Relaxed structures from a DFT study of Nb on Si's site in SiGe (F-43m); an ordered alloy

They can include metastable forms, forms that only their symmetry keeps from distorting, and reference structures, such as a clean host or a free molecule. Many lattices were held, and may come from another functional. Learned potentials proposed many of the starting structures, and made any amorphous part.

A supercell with the defect (108 Ge, 1 Nb and 107 Si atoms, net moment 1 μB), relaxed in HSE06:
216
Lattice="-0.0001 0 -16.6403 16.6402 0 0.0001 0 -16.6402 0" pbc="T T T"
Ge 2.768 -13.865 -16.638
Ge 0.006 -5.546 -16.637
Ge 2.831 -2.831 -16.556
Ge 13.865 -2.768 -16.638
Ge 5.547 -0.007 -16.636
Ge 16.571 -16.571 -16.538
Si 6.933 -15.254 -15.254
Si 12.48 -15.255 -15.252
Si 4.16 -12.48 -15.254
Si 9.707 -12.479 -15.253
Si 15.255 -12.481 -15.252
Si 1.387 -9.707 -15.254
Si 6.934 -9.707 -15.253
Si 12.479 -9.707 -15.253
Si 4.159 -6.934 -15.252
Si 9.707 -6.935 -15.253
Si 15.254 -6.933 -15.254
Si 6.934 -4.16 -15.252
Si 12.48 -4.161 -15.254
Si 9.707 -1.387 -15.254
Si 1.39 -15.223 -15.212
Si 1.389 -4.187 -15.218
Si 4.187 -1.388 -15.217
Si 15.222 -1.39 -15.212
Ge 5.547 -13.868 -13.867
Ge 11.094 -13.865 -13.868
Ge 2.775 -11.092 -13.866
Ge 8.321 -11.093 -13.867
Ge 13.865 -11.095 -13.868
Ge 0 -8.322 -13.866
Ge 5.549 -8.32 -13.867
Ge 11.093 -8.321 -13.867
Ge 8.32 -5.549 -13.867
Ge 13.868 -5.547 -13.867
Ge -0.001 -2.778 -13.853
Ge 11.091 -2.775 -13.866
Ge 2.778 0.001 -13.853
Ge 8.322 0 -13.866
Ge -0.002 -13.843 -13.838
Ge 2.776 -5.569 -13.841
Ge 5.569 -2.776 -13.841
Ge 13.843 0.001 -13.838
Si 4.163 -15.251 -12.475
Si 9.707 -15.252 -12.481
Si 15.251 -15.251 -12.472
Si 1.39 -12.464 -12.464
Si 6.934 -12.48 -12.481
Si 12.479 -12.479 -12.481
Si 4.162 -9.706 -12.481
Si 9.707 -9.707 -12.48
Si 15.252 -9.707 -12.482
Si 1.384 -6.948 -12.466
Si 6.934 -6.934 -12.481
Si 12.48 -6.934 -12.482
Si 4.163 -4.163 -12.474
Si 9.706 -4.162 -12.481
Si 15.251 -4.163 -12.475
Si 1.386 -1.387 -12.475
Si 6.948 -1.384 -12.466
Si 12.463 -1.39 -12.463
Ge 11.084 -16.637 -11.086
Ge 2.776 -13.863 -11.09
Ge 8.321 -13.865 -11.096
Ge 13.863 -13.863 -11.09
Ge 5.548 -11.092 -11.095
Ge 11.093 -11.093 -11.093
Ge 16.637 -11.084 -11.086
Ge 2.776 -8.327 -11.089
Ge 8.32 -8.32 -11.093
Ge 13.865 -8.321 -11.096
Ge -0.001 -5.551 -11.09
Ge 5.55 -5.55 -11.091
Ge 11.092 -5.548 -11.095
Ge 2.774 -2.774 -11.091
Ge 8.328 -2.776 -11.088
Ge 13.863 -2.776 -11.09
Ge -0.001 0.001 -11.091
Ge 5.551 0.001 -11.09
Si 1.387 -15.251 -9.707
Si 6.937 -15.251 -9.707
Si 12.477 -15.251 -9.706
Si 4.162 -12.477 -9.707
Si 9.707 -12.48 -9.707
Si 15.251 -12.477 -9.706
Si 1.387 -9.706 -9.708
Si 6.934 -9.707 -9.707
Si 12.48 -9.707 -9.707
Si 4.162 -6.936 -9.707
Si 9.707 -6.934 -9.707
Si 15.251 -6.937 -9.707
Si 1.387 -4.162 -9.707
Si 6.936 -4.162 -9.707
Si 12.477 -4.162 -9.707
Si 4.162 -1.387 -9.707
Si 9.705 -1.387 -9.708
Si 15.251 -1.387 -9.707
Ge 8.33 -16.637 -8.327
Ge -0.001 -13.864 -8.324
Ge 5.55 -13.863 -8.323
Ge 11.093 -13.865 -8.318
Ge 2.776 -11.082 -8.328
Ge 8.321 -11.093 -8.32
Ge 13.865 -11.093 -8.318
Ge 5.549 -8.321 -8.318
Ge 11.093 -8.321 -8.32
Ge 16.637 -8.33 -8.327
Ge 2.775 -5.55 -8.323
Ge 13.863 -5.55 -8.323
Ge 8.321 -5.548 -8.318
Ge -0.002 -2.775 -8.323
Ge 5.55 -2.776 -8.323
Ge 11.082 -2.777 -8.329
Ge 2.775 0.001 -8.323
Ge 13.863 0.002 -8.323
Si 1.384 -12.463 -6.951
Si 6.949 -1.39 -6.95
Si 12.462 -1.383 -6.952
Si 4.163 -15.251 -6.94
Si 9.707 -15.252 -6.932
Si 15.252 -15.252 -6.938
Si 6.934 -12.479 -6.933
Si 12.48 -12.48 -6.932
Si 4.162 -9.706 -6.932
Si 9.707 -9.707 -6.934
Si 15.252 -9.707 -6.932
Si 1.389 -6.949 -6.95
Si 6.933 -6.933 -6.932
Si 12.479 -6.934 -6.933
Si 4.162 -4.163 -6.938
Si 9.706 -4.162 -6.932
Si 15.251 -4.163 -6.94
Si 1.387 -1.387 -6.94
Ge 5.571 -16.638 -5.574
Ge 2.775 -13.842 -5.577
Ge 16.638 -5.571 -5.574
Ge 2.775 -2.774 -5.56
Ge 13.841 -2.776 -5.578
Ge -0.001 0.001 -5.559
Ge 8.32 -13.865 -5.546
Ge 13.868 -13.868 -5.546
Ge -0.001 -11.093 -5.547
Ge 5.549 -11.094 -5.546
Ge 11.094 -11.094 -5.547
Ge 2.774 -8.321 -5.547
Ge 8.32 -8.32 -5.548
Ge 13.864 -8.32 -5.546
Ge 5.546 -5.546 -5.545
Ge 11.093 -5.549 -5.546
Ge 8.321 -2.775 -5.547
Ge 11.092 0.001 -5.547
Si 6.935 -15.254 -4.162
Si 12.482 -15.255 -4.159
Si 1.389 -15.223 -4.2
Si 4.159 -12.48 -4.162
Si 9.708 -12.48 -4.16
Si 15.255 -12.482 -4.159
Si 1.387 -9.707 -4.16
Si 6.934 -9.706 -4.16
Si 12.48 -9.708 -4.16
Si 4.159 -6.932 -4.158
Si 9.706 -6.934 -4.16
Si 15.254 -6.934 -4.161
Si 1.387 -4.19 -4.199
Si 6.933 -4.16 -4.158
Si 12.479 -4.16 -4.162
Si 4.19 -1.387 -4.199
Si 9.707 -1.387 -4.16
Si 15.222 -1.389 -4.202
Ge 2.852 -16.562 -2.869
Ge 16.56 -2.852 -2.87
Ge 0.008 -13.869 -2.775
Ge 5.562 -13.852 -2.773
Ge 11.093 -13.867 -2.775
Ge 2.774 -11.093 -2.774
Ge 8.324 -11.09 -2.775
Ge 13.867 -11.094 -2.774
Ge 0 -8.321 -2.773
Ge 5.547 -8.32 -2.774
Ge 11.089 -8.325 -2.775
Ge 13.852 -5.562 -2.773
Ge 2.769 -5.545 -2.774
Ge 8.321 -5.548 -2.774
Ge 5.545 -2.769 -2.774
Ge 11.092 -2.774 -2.773
Ge 8.321 0 -2.773
Ge 13.868 -0.008 -2.776
Si 9.707 -15.253 -1.387
Si 4.178 -15.236 -1.379
Si 15.242 -15.243 -1.39
Si 1.387 -12.479 -1.387
Si 6.942 -12.471 -1.384
Si 12.473 -12.473 -1.389
Si 4.161 -9.706 -1.386
Si 9.706 -9.707 -1.387
Si 15.253 -9.707 -1.386
Si 1.386 -6.934 -1.387
Si 6.939 -6.939 -1.388
Si 12.471 -6.943 -1.384
Si 4.17 -4.17 -1.388
Si 9.706 -4.161 -1.386
Si 15.236 -4.177 -1.379
Nb 1.374 -1.375 -1.404
Si 6.934 -1.386 -1.387
Si 12.479 -1.387 -1.387
Ge 8.321 -13.866 0.001
Ge 13.855 -13.855 -0.001
Ge 0 -11.093 0
Ge 5.548 -11.092 0.001
Ge 11.09 -11.09 0.001
Ge 2.774 -8.319 0
Ge 8.322 -8.323 0.001
Ge 13.866 -8.321 0.001
Ge 5.557 -5.557 0.001
Ge 11.091 -5.548 0.001
Ge 8.32 -2.774 0
Ge 11.093 0 0
